Computed values

- Co3Ni4CuSi16 (R-3m, rhombohedral), spin-orbit: if heavy: r2SCAN meta-GGA line resistivity at 8 nm linewidth and 300 K (square cross-section, r2SCAN with any spin-orbit coupling correction) 32.8 μΩ-cm
- Te4Se (P3121, trigonal): HSE06 hybrid DFT calculated minimum direct band gap 0.83 eV
- AgPdO2 (Pmmm): SCAN theoretical density 7.55 g/cm³, D(E_F) 0.37 per eV per atom
- Zr3AlC2 MAX phase (P63/mmc): r2SCAN meta-GGA magnetic moment 0.0 μ_B/atom
- YZr2N3 (P4/nmm, tetragonal), spin-orbit: if heavy: anisotropic Eliashberg theory in r2SCAN superconducting transition temperature from anisotropic Eliashberg theory in r2SCAN, including any correction for spin-orbit coupling 13.0 K
- MgAl4Te7 (Imm2): HSEsol mean atomic volume 32 Å³ per atom
- Mg2VO3 (P-3m1, trigonal): r2SCAN+U magnetic moment 0.0 μ_B/atom
- MgNbVIr3Sb3 (Cm, monoclinic): r2SCAN meta-GGA elastic shear modulus 69 GPa, modulus of elasticity 180 GPa
- Rb2HfO3 (Cmc21): r2SCAN0 magnetic moment 0.0 μ_B/atom
- CsLuGeO4 (Pna21, orthorhombic), (100) surface plane: r2SCAN meta-GGA ionization potential 5.5 eV
- Y4Ga2O9 (P21/c, monoclinic): r2SCAN meta-GGA B_0 135 GPa
- Co2AuO4H (R-3m, rhombohedral): r2SCAN+U, harmonic r2SCAN+U frequency of the lowest zone-center optical mode (imaginary reported as negative) 59 cm^-1, highest zone-centre mode frequency from r²SCAN+U, neglecting LO–TO splitting 1354 cm^-1, minimum phonon frequency over cell-doubling q-points calculated with r2SCAN+U (negative values indicate imaginary modes) -717 cm^-1, largest imaginary phonon frequency (r2SCAN+U, reported as negative, 0 if none) -744 cm^-1, maximum phonon frequency (r2SCAN+U) 1837 cm^-1
- YbNiC2 (Amm2, orthorhombic): GGA-PBEsol theoretical density 9.16 g/cm³, D(E_F) 0.88 per eV per atom
- Cs2Au6Br (P-3, trigonal), (2-1-17) surface plane: r2SCAN+rVV10 vacuum work function 3.7 eV
- Pt4PbGe6P6 (R-3, rhombohedral): GGA-PBEsol B_0 141 GPa
- Sc5B4N3 (P-3m1, trigonal): r2SCAN meta-GGA theoretical density 4.00 g/cm³, decomposition energy ΔE_d (compound minus competing phases) 18 meV per atom, cohesive energy of the solid 6.46 eV/atom, D(E_F) 0.17 per eV per atom